First-principles data

| Compound | Method | Shortest distance across [Å] | Interface dipole [eV] |
|---|---|---|---|
| Pm3̄m SmRh(110) grown on F4̄3m AlAs(110) | r2SCAN+rVV10 | 2.38 | -0.952 |